DFT results

K$_{2}$HfH$_{6}$ [No. 189], K monovacancy (VK) by r2SCAN with HSE06 band edges (remark: further charges may be stable) -> PL FWHM (300 K, electron capture, initial charge 0) 1.01 eV